Simulation summary

Compound, Space group, Case, Method, Remark, Result
MnNbO4, "Cmmm, No. 65", -, PBE, not the ground state, calculated electronic band gap 0.25 eV
Ba2HfPbO6, "I4/m, No. 87", -, r²SCAN, doubtful: it includes the strain energy of another functional's geometry, formation energy from the elements -2.79 eV atom⁻¹
Hf3Si3N8, "Imm2, No. 44", in the Ge3Si3N8 lattice, HSE06, -, "calculated direct gap Eg,dir 2.474 eV"
Ga5BAs6, Pmm2, -, PBEsol, -, crystal density 5.331 g cm⁻³; mean distance to the closest neighbouring atom 2.324 Å; lattice parameter a 3.887 Å; b lattice parameter 11.72 Å; unit-cell edge length c 5.529 Å; mean bond length between the B site and its 4 nearest neighbours 2.172 Å
Dy2IrNi, "Fm-3m, No. 225", under uniaxial strain of +1.5% in the [001] direction, PET-OMat-S (machine-learned potential), -, E_strained − E_unstrained 1.473 meV/atom; stress along the uniaxial loading direction (positive for tension) 1.598 GPa
LiBiO3, "R-3, No. 148", -, PBE, -, elastic modulus C11 154.0 GPa; elastic modulus C12 71.33 GPa; elastic modulus C13 11.76 GPa; elastic modulus C33 69.09 GPa; elastic modulus C44 1.16 GPa
PbNb2S6, -, ultrathin sheet, HSE06, doubtful: this k-mesh is coarse for a metal, E_vac − EF 6.12 eV
ordered Bi2Se1.5Te1.5, "Pm, No. 6", "under biaxial strain of +1.5% in the (001) plane, other dimensions fixed", PBE+D3(BJ), "doubtful: the k-points may have missed a band edge, or a crossing of bands", electron effective mass m* 0.14 m_0